## the first transition state in the aqueous cleavage of the Si-Cl bond of Si(SiH3)3-Cl (a cluster model of silicon after a halogen's etch) by HF2⁻, 2 further explicit waters, etchant at 1 mol/L, associative path; at this point: Si-F forms
B3LYP-D4/C-PCM results
Si–Cl(leaving group) distance: 2.270 Å
magnitude of the imaginary frequency ν‡: 52 cm-1
Si-F distance (forming bond): 2.168 Å
angle θ between the incipient bond and the bond to the leaving group (LG): 179 deg

## TS of the ligand exchange RhCl(PF3)2(g) + SiH(CH3)3(g) → RhH(PF3)2(g) + SiCl(CH3)3(g), singlet pathway, elementary step 2 of 2
ωB97X-D3(BJ) results
Si–Cl distance (bond formed in the reaction): 2.29 Å
MBO of the Si–Cl bond that forms in the reaction: 0.65